Computed values

compound  space group  case  observed  functional  remark  γ$_{surf}$ [J m-2]
Y2CoMnO6  P21/c  (010) surface, 8.3 Å film  -  hybrid DFT (HSE06)  doubtful: it includes the strain energy of another functional's geometry  1.53
dizirconium silicide  P$\bar{6}$2m  (10$\bar{1}$0) surface, 12.7 Å thick film  -  DFT (r2SCAN)  -  2.04
GaAl3N2P2  Cm  (010) surface, 8.6 Å film  -  PET-OMAD-S (machine-learned potential)  -  0.43
SiC  Cm  (010) surface, 4.4 Å film  SiC (hexagonal, P63mc): mean surface energy = 3 J/m²  DFT-PBEsol  -  1.19